Relaxed structures from a DFT study of Ti substituting for Al at the coincidence interface of Al-terminated θ-CuAl2(001) with O-terminated α-quartz SiO2(0001)

They can include metastable forms and reference structures, such as a clean host or a free molecule. Learned potentials proposed many of the starting structures, and made any amorphous part.

A periodic cell (Al59Cu30O60Si25Ti), relaxed in r2SCAN with the first 33 atoms held:
175
Lattice="6.0007 6.0007 0 -12.0015 6.0007 0 0.1169 0.6609 22.6178" pbc="T T T"
Al 0.619 3.66 0.053
Al -5.55 5.508 0.087
Al 3.239 3.536 0.199
Al -7.924 4.222 0.271
Cu -5.971 8.107 0.367
Cu 0.267 1.267 0.821
Al 4.254 6.035 0.824
Al -0.19 6.169 0.822
Cu -5.81 2.96 0.87
Al -7.875 6.956 1.012
Cu -3.74 4.125 1.244
Al -4.161 9.247 1.242
Si 0.973 8.276 19.82
Si -8.948 5.575 20.029
Si -3.844 6.82 20.084
Si -0.735 3.488 20.204
Si -7.188 10.127 20.227
O -0.461 8.734 20.315
O -10.153 6.341 20.795
O -2.442 6.659 20.939
O -5.091 6.608 21.023
O 2.003 7.923 21.016
O -8.457 9.69 21.11
O -2.273 10.514 21.092
O 0.512 3.317 21.195
O -2.027 3.926 21.155
Al -1.923 8.589 21.187
O -5.868 10.186 21.176
Cu -9.641 8.009 22.038
Al -5.25 11.638 22.083
Al -3.192 2.905 22.272
Al -2.028 5.475 22.258
Cu 2.129 6.307 22.436
Cu -2.004 7.808 1.094
Cu -9.866 5.67 1.396
Cu -1.141 3.624 1.738
Cu -4.211 6.759 1.764
Cu 1.933 7.056 1.787
Cu -7.166 9.703 1.976
Al -2.235 5.671 2.869
Al 0.859 4.804 2.973
Al -5.178 4.767 3.107
Al -6.145 7.704 3.12
Al -0.209 7.717 3.122
Al -0.226 1.684 3.173
Al -3.169 2.845 3.229
Al 2.741 2.87 3.255
Al -8.098 5.768 3.307
Al -3.004 8.584 3.343
Al 3.836 5.669 3.369
Al -5.046 10.539 3.405
Cu -7.091 3.747 4.226
Cu -1.104 3.769 4.234
Cu -10.189 6.736 4.224
Cu 1.847 6.767 4.244
Cu -4.159 6.705 4.346
Cu -7.154 9.686 4.451
Al -5.05 2.816 5.423
Al -3.132 4.727 5.446
Al -2.047 1.706 5.462
Al -6.161 5.779 5.5
Al -0.103 5.754 5.462
Al -2.041 7.587 5.545
Al -3.185 10.617 5.514
Al 0.925 2.753 5.58
Al -8.147 7.669 5.561
Al -5.105 8.72 5.615
Al -6.205 11.768 5.591
Al 2.767 4.658 5.674
Cu -1.104 3.736 6.634
Cu -1.1 9.664 6.59
Cu -10.135 6.642 6.725
Cu 1.967 6.794 6.674
Cu -4.087 6.714 6.797
Cu -7.173 9.665 6.874
Al -3.195 2.873 7.678
Al -7.955 5.768 7.69
Al -0.096 7.558 7.755
Al -5.088 4.739 7.855
Al -3.104 8.692 7.946
Al -5.139 10.568 7.903
Ti 0.868 4.839 7.997
Al -2.09 5.693 7.952
Al 3.977 5.82 7.996
Al 0.015 1.76 8.091
Al -6.088 7.703 8.061
Al -9.306 8.726 8.109
Cu -0.97 9.541 8.897
Cu -1.329 3.631 9.024
Cu -10.057 6.357 9.141
Cu 2.067 7.042 9.2
Cu -4.095 6.758 9.379
Cu -7.219 9.625 9.375
Al -8.608 4.673 10.106
Al -8.026 7.284 10.126
Al 2.809 4.919 10.324
Al -6.005 5.362 10.307
Al -2.116 7.92 10.443
Al 0.557 8.495 10.378
Al 0.446 3.709 10.496
Al -5.662 11.027 10.596
Al -2.503 2.427 10.776
Al -1.75 5.298 10.857
Al -5.603 8.129 10.868
Al -10.519 7.585 11.164
O -5.403 3.98 11.558
O -2.511 9.52 11.559
O -4.988 9.695 11.723
O -2.836 4.077 11.771
O -0.244 4.899 11.839
O -11.65 6.33 11.884
O -8.856 7.525 11.866
O 2.319 5.243 11.999
O -2.018 1.427 12.125
O -6.329 7.654 12.425
Si -4.204 4.208 12.657
Si -3.676 9.561 12.702
Si 0.973 5.387 12.845
Si -0.79 0.876 12.959
Si -7.774 7.828 13.063
O -4.373 5.689 13.241
O 0.565 6.867 13.419
O -3.538 8.174 13.488
O -8.09 9.299 13.647
O -3.626 10.825 13.681
O -0.067 2.076 13.752
O -4.226 3.122 13.842
O 5.01 5.65 13.977
O 1.053 4.406 14.139
O -7.984 6.784 14.269
Si -3.859 6.806 14.282
Si 1.067 7.871 14.6
Si -7.437 10.299 14.725
Si 0.172 3.247 14.828
Si -8.832 5.578 14.886
O -2.508 6.24 14.961
O -1.222 3.914 15.302
O -4.985 7.111 15.381
O -6.207 9.495 15.43
O -7.812 4.513 15.513
O 2.115 7.047 15.504
O -0.126 8.478 15.527
O 3.52 4.74 15.856
O -9.897 6.154 15.947
Si -1.969 5.146 16.033
O 0.943 2.572 16.063
Si -5.672 8.24 16.308
Si -0.879 9.59 16.445
Si 2.703 5.946 16.545
O -3.221 4.485 16.802
Si -10.487 7.326 16.908
O -0.966 5.947 17.01
O -6.843 7.454 17.099
O -5.808 4.528 17.212
O 1.518 5.173 17.33
O -4.545 8.824 17.307
O 3.692 6.793 17.495
O -1.903 8.901 17.515
O -11.681 6.673 17.776
Si -4.359 4.626 17.933
O -9.318 7.925 17.855
Si 0.204 5.71 18.108
Si -3.317 9.222 18.238
Si -7.792 7.774 18.375
Si 4.906 6.804 18.554
O -4.055 6.045 18.681
O -3.43 10.756 18.71
O 0.713 7.056 18.796
O -4.252 3.449 19.004
O -7.111 9.1 18.98
O -0.411 4.684 19.173
O -1.13 2.183 19.374
O -7.816 6.616 19.508
O 4.677 5.612 19.6
O -3.405 8.39 19.674

A periodic cell (Al59Cu30O60Si25Ti), relaxed in r2SCAN with the first 33 atoms held:
175
Lattice="6.0007 6.0007 0 -12.0015 6.0007 0 0.1169 0.6609 22.6178" pbc="T T T"
Al 0.619 3.66 0.053
Al -5.55 5.508 0.087
Al 3.239 3.536 0.199
Al -7.924 4.222 0.271
Cu -5.971 8.107 0.367
Cu 0.267 1.267 0.821
Al 4.254 6.035 0.824
Al -0.19 6.169 0.822
Cu -5.81 2.96 0.87
Al -7.875 6.956 1.012
Cu -3.74 4.125 1.244
Al -4.161 9.247 1.242
Si 0.973 8.276 19.82
Si -8.948 5.575 20.029
Si -3.844 6.82 20.084
Si -0.735 3.488 20.204
Si -7.188 10.127 20.227
O -0.461 8.734 20.315
O -10.153 6.341 20.795
O -2.442 6.659 20.939
O -5.091 6.608 21.023
O 2.003 7.923 21.016
O -8.457 9.69 21.11
O -2.273 10.514 21.092
O 0.512 3.317 21.195
O -2.027 3.926 21.155
Al -1.923 8.589 21.187
O -5.868 10.186 21.176
Cu -9.641 8.009 22.038
Al -5.25 11.638 22.083
Al -3.192 2.905 22.272
Al -2.028 5.475 22.258
Cu 2.129 6.307 22.436
Cu -2.005 7.804 1.083
Cu -9.879 5.689 1.426
Cu -1.16 3.6 1.735
Cu -4.205 6.752 1.761
Cu 1.946 7.022 1.812
Cu -7.157 9.698 1.968
Al -2.234 5.665 2.862
Al 0.855 4.765 2.989
Al -0.259 1.647 3.146
Al -5.208 4.76 3.081
Al -6.136 7.692 3.113
Al -0.205 7.691 3.112
Al 2.763 2.846 3.225
Al -3.212 2.827 3.272
Al -8.06 5.72 3.28
Al -3.017 8.548 3.334
Al 3.832 5.653 3.351
Al -5.041 10.504 3.399
Cu -10.171 6.695 4.135
Cu -7.093 3.695 4.218
Cu -1.131 3.735 4.221
Cu -4.162 6.672 4.348
Cu 1.845 6.728 4.284
Cu -7.128 9.676 4.441
Al -0.196 5.739 5.391
Al -2.07 1.65 5.534
Al -5.057 2.74 5.47
Al 0.899 2.68 5.481
Al -3.177 4.689 5.462
Al -6.154 5.714 5.479
Al -8.117 7.611 5.495
Al -3.17 10.576 5.493
Al 2.768 4.605 5.588
Al -2.102 7.57 5.575
Al -5.13 8.712 5.626
Al -6.207 11.782 5.578
Cu -1.185 3.716 6.615
Cu -1.1 9.639 6.578
Cu -10.102 6.586 6.653
Cu 1.864 6.641 6.729
Cu -4.192 6.694 6.803
Cu -7.255 9.637 6.876
Al 0.857 4.561 7.721
Al -7.905 5.747 7.655
Al -0.209 7.489 7.716
Al -4.943 4.537 7.818
Al -2.224 5.716 7.938
Al -3.128 8.713 7.943
Al -5.232 10.613 7.894
Ti -0.001 1.756 7.995
Al -3.044 2.56 7.959
Al 3.961 5.784 7.971
Al -9.247 8.551 8.032
Al -6.113 7.775 8.087
Cu -0.939 9.517 8.873
Cu -1.194 3.823 9.016
Cu -9.974 6.286 9.091
Cu 1.826 6.48 9.205
Cu -4.134 6.834 9.341
Cu -7.245 9.72 9.448
Al -8.486 4.676 10.145
Al -7.938 7.24 10.091
Al 0.863 8.604 10.079
Al -5.9 5.359 10.248
Al 0.81 4.161 10.336
Al -2.066 7.915 10.422
Al -2.329 2.528 10.618
Al -5.54 11.124 10.583
Al -1.655 5.348 10.892
Al 3.339 5.5 10.858
Al -10.435 7.807 10.918
Al -5.571 8.185 10.851
O -5.215 3.956 11.43
O -2.433 9.493 11.579
O 4.156 7.136 11.688
O -8.82 7.616 11.747
O -4.931 9.741 11.696
O -2.656 4.006 11.836
O -0.082 5.014 11.788
O -11.395 6.505 11.863
O 2.422 5.426 12.364
O -6.312 7.678 12.394
Si -4.101 4.162 12.615
Si -3.633 9.548 12.685
Si -0.675 0.865 12.819
Si 0.963 5.447 12.98
Si -7.778 7.864 12.987
O -4.31 5.634 13.219
O -3.554 8.147 13.448
O -0.416 2.213 13.625
O 0.42 6.865 13.576
O -8.08 9.33 13.591
O -3.602 10.791 13.685
O -4.209 3.066 13.783
O 5.13 5.625 13.813
O 0.957 4.366 14.184
O -8.05 6.827 14.188
Si -3.873 6.792 14.257
Si 1.047 7.91 14.645
Si -7.401 10.335 14.642
Si 0.026 3.224 14.809
Si -8.82 5.596 14.855
O -2.529 6.282 14.993
O -5.029 7.114 15.328
O -1.305 3.919 15.374
O -6.201 9.524 15.389
O -7.75 4.589 15.489
O 2.13 7.107 15.521
O -0.083 8.569 15.595
O 3.556 4.844 15.743
O 0.828 2.423 15.94
O -9.886 6.117 15.944
Si -2.017 5.185 16.072
Si -5.693 8.253 16.265
Si 2.71 5.973 16.521
Si -0.892 9.659 16.476
O -3.295 4.522 16.793
Si -10.515 7.288 16.875
O -0.993 5.965 17.042
O -6.886 7.493 17.049
O -5.87 4.594 17.304
O 1.512 5.177 17.274
O -4.573 8.813 17.289
O 3.692 6.778 17.511
O -1.946 8.939 17.487
O -11.68 6.645 17.787
O -9.356 7.968 17.785
Si -4.393 4.645 17.959
Si 0.214 5.708 18.099
Si -3.355 9.228 18.232
Si -7.833 7.801 18.332
Si 4.908 6.798 18.565
O -4.051 6.057 18.684
O -3.466 10.754 18.722
O 0.734 7.046 18.797
O -4.255 3.45 19.004
O -7.146 9.116 18.96
O -0.385 4.669 19.161
O -1.127 2.186 19.367
O -7.853 6.63 19.455
O 4.677 5.62 19.622
O -3.412 8.388 19.665

A slab (Al59Cu30O60Si25Ti, net moment 1.7 μB), relaxed in r2SCAN with the first 33 atoms held:
175
Lattice="6.0007 6.0007 0 -12.0015 6.0007 0 0 0 34.44" pbc="T T F"
Si 0.973 8.276 14.96
Si -8.948 5.575 15.169
Si -3.844 6.82 15.224
Si -0.735 3.488 15.343
Si -7.188 10.127 15.366
O -0.461 8.734 15.455
O -10.153 6.341 15.935
O -2.442 6.659 16.078
O 3.544 3.689 16.25
O -8.274 4.513 16.232
O -5.091 6.608 16.162
O 2.003 7.923 16.155
O 0.512 3.317 16.334
O -2.027 3.926 16.295
Al -1.923 8.589 16.326
O -5.868 10.186 16.315
Al -11.251 5.637 17.222
Cu -9.641 8.009 17.177
Al -3.192 2.905 17.411
Al -2.028 5.475 17.397
Cu 2.129 6.307 17.576
Al 0.736 4.32 17.81
Al -5.433 6.169 17.845
Al 3.356 4.197 17.956
Al -7.807 4.883 18.028
Cu -5.854 8.768 18.124
Cu 0.384 1.928 18.578
Cu -5.693 3.621 18.627
Al 4.371 6.695 18.581
Al -0.073 6.829 18.58
Al -7.758 7.617 18.769
Cu -3.624 4.786 19.001
Al -4.044 9.908 18.999
O -8.61 7.805 6.537
O -3.497 9.713 6.498
O -0.251 0.677 6.574
O -3.268 3.975 6.568
O 1.544 5.709 6.671
O -10.896 6.509 7.41
O -6.265 7.834 7.606
O -2.168 4.13 7.739
O 2.67 5.838 7.818
Si -4.072 9.255 7.903
Si -7.906 7.772 7.986
Si -3.747 4.034 8.112
O -5.75 9.106 8.076
Si -0.334 0.578 8.185
Si 1.142 5.428 8.212
O -3.457 7.807 8.331
O -4.452 5.333 8.737
O -4.336 2.751 8.847
O 0.858 3.971 8.789
O -8.236 6.424 8.813
O 5.202 5.309 8.996
O -8.238 9.003 8.993
O -0.68 1.851 9.092
O 0.291 6.521 9.051
O -3.817 10.298 9.143
Si -3.895 6.706 9.4
Si -0.027 3.116 9.833
Si -7.514 10.154 9.84
Si -8.95 5.44 9.856
Si 0.898 7.783 9.876
O -2.596 6.331 10.293
O -1.211 4.041 10.399
O -5.058 7.265 10.375
O -0.262 8.589 10.649
O -7.792 4.751 10.749
O 3.323 4.897 10.691
O -9.931 6.255 10.874
O 1.947 7.183 10.944
O -6.46 9.518 10.899
O 0.882 2.594 11.069
Si -1.936 5.208 11.224
Si -5.686 8.236 11.477
Si -6.906 3.726 11.587
Si 2.693 5.964 11.698
Si -10.465 7.375 11.901
O -3.1 4.441 12.049
O -0.879 5.971 12.178
O -5.735 4.554 12.344
O -6.722 7.331 12.341
O -4.509 8.783 12.451
O 1.609 5.115 12.577
O 3.807 6.693 12.605
O -1.875 9.016 12.703
O -9.251 7.949 12.828
O 0.417 0.742 12.903
Si -4.31 4.619 13.085
Si 0.269 5.689 13.272
Si -3.316 9.239 13.383
Si -7.78 7.762 13.475
Si -1.004 0.797 13.672
O -4.024 6.044 13.836
O -9.486 4.76 13.883
O 0.761 7.034 13.977
O -7.144 9.104 14.12
O -4.252 3.468 14.194
O -0.402 4.703 14.353
O -1.113 2.177 14.514
O -7.862 6.651 14.662
O 4.767 5.63 14.764
O -3.391 8.397 14.838
Cu -1.885 8.474 18.875
Cu -9.751 6.34 19.181
Cu -1.046 4.275 19.502
Cu -4.094 7.404 19.53
Cu 2.027 7.691 19.598
Cu -7.037 10.357 19.689
Al -2.137 6.306 20.635
Al 0.903 5.451 20.792
Al -6.044 8.334 20.834
Al -0.224 2.286 20.886
Al 2.836 3.521 20.904
Al -5.133 5.405 20.868
Al -0.125 8.394 20.89
Al -3.125 3.515 21.044
Al 3.85 6.31 21.063
Al -7.966 6.357 21.057
Al -2.898 9.2 21.13
Al -4.904 11.161 21.135
Cu -10.097 7.384 21.864
Cu -1.044 4.392 22.004
Cu -7.017 4.352 22.111
Cu -4.077 7.319 22.09
Cu 1.869 7.406 22.063
Cu -7.038 10.338 22.094
Al -0.113 0.429 23.228
Al 0.994 3.387 23.168
Al -8.055 8.315 23.191
Al -2.007 2.342 23.253
Al -4.986 3.473 23.3
Al -9.076 5.283 23.308
Al 2.841 5.308 23.319
Al -3.038 5.368 23.277
Al -6.101 6.425 23.296
Al -0.126 6.398 23.289
Al -5.019 9.381 23.299
Al -1.99 8.271 23.446
Cu -0.992 4.328 24.448
Cu -10.055 7.34 24.383
Cu -7.007 4.41 24.536
Cu -4.113 7.403 24.523
Cu 1.983 7.414 24.461
Cu -7.084 10.369 24.457
Al -0.044 2.31 25.596
Al 2.851 3.409 25.578
Al -3.03 3.465 25.64
Al 0.963 5.368 25.646
Al 4.034 6.445 25.617
Al -7.995 6.473 25.626
Al -5.004 11.299 25.589
Al -4.972 5.373 25.716
Al -0.074 8.334 25.672
Al -6.132 8.374 25.669
Al -3.071 9.391 25.715
Ti -2.064 6.358 25.762
Cu -10.037 7.351 26.85
Cu 2.058 7.429 26.92
Cu -7.085 10.407 26.878
Cu -0.992 4.348 27.017
Cu -7.008 4.477 26.986
Cu -4.076 7.416 27.081
Al 2.83 5.291 27.835
Al -1.773 2.183 27.873
Al 1.042 3.363 27.92
Al -3.257 5.102 27.914
Al -9.146 5.291 27.858
Al -0.025 6.512 27.897
Al -6.297 6.678 27.907
Al -1.849 8.335 27.892
Al -5.059 9.496 27.946
Al 0.043 0.293 27.952
Al -8.178 8.498 27.978
Al -5.123 3.28 28.066

A slab (Al59Cu30O60Si25Ti, net moment 1.7 μB), relaxed in r2SCAN with the first 33 atoms held:
175
Lattice="6.0007 6.0007 0 -12.0015 6.0007 0 0 0 34.44" pbc="T T F"
Si 0.973 8.276 14.96
Si -8.948 5.575 15.169
Si -3.844 6.82 15.224
Si -0.735 3.488 15.343
Si -7.188 10.127 15.366
O -0.461 8.734 15.455
O -10.153 6.341 15.935
O -2.442 6.659 16.078
O 3.544 3.689 16.25
O -8.274 4.513 16.232
O -5.091 6.608 16.162
O 2.003 7.923 16.155
O 0.512 3.317 16.334
O -2.027 3.926 16.295
Al -1.923 8.589 16.326
O -5.868 10.186 16.315
Al -11.251 5.637 17.222
Cu -9.641 8.009 17.177
Al -3.192 2.905 17.411
Al -2.028 5.475 17.397
Cu 2.129 6.307 17.576
Al 0.736 4.32 17.81
Al -5.433 6.169 17.845
Al 3.356 4.197 17.956
Al -7.807 4.883 18.028
Cu -5.854 8.768 18.124
Cu 0.384 1.928 18.578
Cu -5.693 3.621 18.627
Al 4.371 6.695 18.581
Al -0.073 6.829 18.58
Al -7.758 7.617 18.769
Cu -3.624 4.786 19.001
Al -4.044 9.908 18.999
O -8.61 7.804 6.537
O -3.499 9.714 6.499
O -0.251 0.68 6.574
O -3.268 3.976 6.568
O 1.543 5.709 6.672
O -10.897 6.512 7.411
O -6.266 7.833 7.606
O -2.168 4.128 7.741
O 2.669 5.837 7.819
Si -4.074 9.255 7.903
Si -7.907 7.77 7.986
Si -3.748 4.033 8.112
O -5.751 9.105 8.076
Si -0.335 0.579 8.185
Si 1.141 5.427 8.213
O -3.458 7.806 8.33
O -4.452 5.332 8.737
O -4.339 2.751 8.845
O 0.857 3.97 8.789
O -8.237 6.423 8.813
O 5.201 5.307 8.994
O -8.239 9.001 8.993
O -0.682 1.85 9.095
O 0.29 6.519 9.052
O -3.818 10.296 9.144
Si -3.895 6.705 9.4
Si -0.028 3.116 9.834
Si -7.514 10.153 9.839
Si -8.951 5.439 9.856
Si 0.897 7.783 9.876
O -2.596 6.331 10.292
O -1.212 4.04 10.401
O -5.057 7.265 10.376
O -0.261 8.589 10.65
O 3.324 4.897 10.691
O -7.794 4.75 10.75
O -9.931 6.254 10.874
O 1.948 7.183 10.943
O -6.46 9.518 10.898
O 0.882 2.594 11.07
Si -1.937 5.209 11.223
Si -5.686 8.237 11.477
Si -6.907 3.726 11.588
Si 2.693 5.964 11.698
Si -10.465 7.375 11.901
O -3.102 4.442 12.048
O -0.88 5.972 12.179
O -5.736 4.554 12.345
O -6.722 7.331 12.341
O -4.509 8.784 12.452
O 1.609 5.116 12.575
O 3.807 6.693 12.605
O -1.876 9.015 12.704
O -9.251 7.948 12.828
O 0.416 0.742 12.903
Si -4.311 4.619 13.085
Si 0.268 5.689 13.272
Si -3.316 9.239 13.384
Si -7.779 7.762 13.475
Si -1.004 0.797 13.672
O -4.024 6.044 13.836
O -9.486 4.76 13.883
O 0.761 7.034 13.977
O -7.144 9.104 14.12
O -4.252 3.468 14.194
O -0.402 4.703 14.353
O -1.113 2.177 14.514
O -7.861 6.65 14.662
O 4.767 5.63 14.764
O -3.392 8.397 14.839
Cu -1.894 8.474 18.875
Cu -9.76 6.344 19.176
Cu -1.035 4.254 19.505
Cu -4.105 7.402 19.557
Cu 2.034 7.697 19.576
Cu -7.029 10.329 19.708
Al -2.126 6.31 20.624
Al 0.967 5.411 20.739
Al -0.203 2.266 20.892
Al -5.133 5.407 20.879
Al -6.037 8.313 20.882
Al -0.113 8.373 20.877
Al -3.122 3.506 21.026
Al 2.885 3.463 20.951
Al 3.901 6.256 21.067
Al -7.977 6.352 21.055
Al -2.911 9.212 21.132
Al -4.902 11.158 21.158
Cu -10.091 7.364 21.89
Cu -1.018 4.386 21.982
Cu 1.931 7.385 22.017
Cu -7.004 4.352 22.089
Cu -4.075 7.31 22.114
Cu -7.018 10.282 22.146
Al -1.991 2.314 23.228
Al 1.008 3.372 23.178
Al -3.052 5.34 23.229
Al -0.053 6.375 23.184
Al -0.078 0.418 23.266
Al -4.984 3.418 23.264
Al 2.903 5.247 23.328
Al -8.034 8.247 23.303
Al -4.959 9.382 23.339
Al -9.049 5.332 23.353
Al -6.104 6.391 23.38
Al -1.919 8.27 23.373
Cu -1.028 4.36 24.383
Cu 1.993 7.331 24.411
Cu -6.974 4.307 24.547
Cu -10.079 7.38 24.46
Cu -3.985 7.376 24.514
Cu -6.989 10.368 24.523
Al -0.076 2.349 25.594
Al -3.091 3.424 25.561
Al 1.037 5.269 25.564
Al -1.918 6.405 25.604
Al 4.05 6.441 25.62
Al -0.006 8.274 25.639
Al 2.951 3.332 25.671
Al -5.01 5.341 25.713
Al -6.073 8.299 25.691
Al -3.013 9.434 25.725
Al -4.949 11.373 25.69
Ti -8.058 6.326 25.803
Cu -1.034 4.369 26.816
Cu 2.014 7.328 26.849
Cu -3.923 7.394 26.973
Cu -6.983 10.454 26.966
Cu -6.976 4.316 27.102
Cu -10.062 7.393 27.071
Al 2.866 5.238 27.822
Al -0.249 0.642 27.896
Al -4.874 3.367 27.916
Al 0.936 3.435 27.938
Al -9.293 5.104 27.945
Al -3.07 5.271 27.852
Al -6.05 6.531 27.916
Al -1.689 8.072 27.89
Al -7.883 8.354 27.9
Al -2.12 2.483 27.953
Al 0.143 6.19 27.995
Al -5.128 9.251 28.098

A slab (Al59Cu30O60Si25Ti, net moment 1.7 μB), relaxed in r2SCAN with the first 33 atoms held:
175
Lattice="6.0007 6.0007 0 -12.0015 6.0007 0 0 0 34.44" pbc="T T F"
Si 0.973 8.276 14.96
Si -8.948 5.575 15.169
Si -3.844 6.82 15.224
Si -0.735 3.488 15.343
Si -7.188 10.127 15.366
O -0.461 8.734 15.455
O -10.153 6.341 15.935
O -2.442 6.659 16.078
O 3.544 3.689 16.25
O -8.274 4.513 16.232
O -5.091 6.608 16.162
O 2.003 7.923 16.155
O 0.512 3.317 16.334
O -2.027 3.926 16.295
Al -1.923 8.589 16.326
O -5.868 10.186 16.315
Al -11.251 5.637 17.222
Cu -9.641 8.009 17.177
Al -3.192 2.905 17.411
Al -2.028 5.475 17.397
Cu 2.129 6.307 17.576
Al 0.736 4.32 17.81
Al -5.433 6.169 17.845
Al 3.356 4.197 17.956
Al -7.807 4.883 18.028
Cu -5.854 8.768 18.124
Cu 0.384 1.928 18.578
Cu -5.693 3.621 18.627
Al 4.371 6.695 18.581
Al -0.073 6.829 18.58
Al -7.758 7.617 18.769
Cu -3.624 4.786 19.001
Al -4.044 9.908 18.999
O -8.613 7.801 6.538
O -3.506 9.716 6.5
O -0.252 0.686 6.576
O -3.266 3.975 6.569
O 1.537 5.703 6.676
O -10.899 6.522 7.415
O -6.269 7.829 7.605
O -2.168 4.125 7.745
O 2.666 5.83 7.82
Si -4.077 9.252 7.905
Si -7.91 7.766 7.987
Si -3.749 4.03 8.113
O -5.754 9.1 8.08
Si -0.339 0.58 8.187
Si 1.139 5.421 8.217
O -3.461 7.803 8.327
O -4.452 5.329 8.741
O -4.344 2.746 8.841
O 0.854 3.963 8.791
O -8.237 6.417 8.813
O 5.198 5.303 8.988
O -8.241 8.996 8.995
O -0.689 1.846 9.102
O 0.289 6.513 9.059
O -3.822 10.293 9.147
Si -3.896 6.704 9.4
Si -0.033 3.113 9.838
Si -7.515 10.151 9.838
Si -8.954 5.436 9.857
Si 0.896 7.781 9.877
O -2.597 6.333 10.293
O -1.214 4.041 10.402
O -5.059 7.266 10.374
O -0.262 8.588 10.65
O 3.323 4.898 10.688
O -7.798 4.748 10.753
O -9.934 6.255 10.872
O 1.951 7.186 10.944
O -6.46 9.52 10.898
O 0.876 2.592 11.075
Si -1.938 5.21 11.224
Si -5.687 8.238 11.476
Si -6.907 3.724 11.589
Si 2.695 5.965 11.696
Si -10.466 7.373 11.903
O -3.103 4.444 12.049
O -0.881 5.973 12.18
O -5.737 4.554 12.345
O -6.721 7.332 12.34
O -4.508 8.784 12.45
O 1.609 5.117 12.573
O 3.81 6.691 12.604
O -1.875 9.013 12.705
O -9.25 7.947 12.827
O 0.418 0.739 12.907
Si -4.312 4.619 13.086
Si 0.269 5.689 13.272
Si -3.316 9.238 13.384
Si -7.779 7.762 13.474
Si -1.004 0.797 13.673
O -4.026 6.045 13.836
O -9.486 4.76 13.883
O 0.762 7.034 13.976
O -7.144 9.105 14.12
O -4.252 3.469 14.194
O -0.401 4.702 14.352
O -1.113 2.177 14.514
O -7.862 6.651 14.662
O 4.766 5.631 14.766
O -3.393 8.397 14.839
Cu -1.886 8.469 18.872
Cu -9.748 6.342 19.191
Cu -1.035 4.314 19.504
Cu -4.106 7.402 19.566
Cu 2.028 7.708 19.575
Cu -7.012 10.374 19.688
Al 0.967 5.448 20.737
Al -2.129 6.332 20.656
Al -0.194 2.333 20.897
Al 2.877 3.511 20.906
Al -5.098 5.407 20.907
Al -6.037 8.341 20.876
Al -0.105 8.42 20.895
Al -3.08 3.511 21.005
Al 3.905 6.34 21.079
Al -7.955 6.375 21.073
Al -2.866 9.218 21.123
Al -4.893 11.173 21.156
Cu -10.083 7.394 21.89
Cu -1.015 4.44 21.995
Cu 1.905 7.416 22.027
Cu -6.987 4.386 22.139
Cu -4.047 7.328 22.131
Cu -7.025 10.345 22.11
Al -0.128 0.472 23.229
Al 1.001 3.419 23.173
Al -0.077 6.427 23.217
Al -8.058 8.338 23.239
Al -2.038 2.393 23.282
Al -4.971 3.452 23.343
Al -9.099 5.337 23.322
Al -3.057 5.325 23.296
Al 2.855 5.312 23.297
Al -6.101 6.447 23.347
Al -5.007 9.405 23.331
Al -1.976 8.315 23.434
Cu -0.989 4.42 24.427
Cu -10.104 7.403 24.423
Cu 1.929 7.355 24.445
Cu -4.062 7.41 24.543
Cu -7.075 10.406 24.486
Cu -7.079 4.4 24.563
Al -0.142 2.391 25.604
Al 2.855 3.444 25.633
Al 3.948 6.482 25.631
Al -5.048 11.379 25.625
Ti -3.056 3.423 25.697
Al -5.024 5.357 25.717
Al 0.981 5.37 25.652
Al -1.998 6.39 25.664
Al -8.045 6.472 25.663
Al -0.048 8.345 25.692
Al -6.138 8.351 25.691
Al -3.146 9.476 25.751
Cu -10.121 7.445 26.896
Cu -7.127 10.424 26.909
Cu -7.133 4.404 27.029
Cu -1.049 4.405 26.976
Cu 1.942 7.407 26.985
Cu -4.083 7.466 27.018
Al -1.887 2.233 27.869
Al -5.007 3.528 27.928
Al 1.025 3.508 27.905
Al 2.851 5.343 27.93
Al -9.225 5.401 27.919
Al -3.176 5.357 27.91
Al -1.838 8.159 27.86
Al -8.033 8.334 27.896
Al -5.063 9.56 27.922
Al -0.062 0.367 27.962
Al 0.033 6.315 28.048
Al -6.16 6.482 27.963
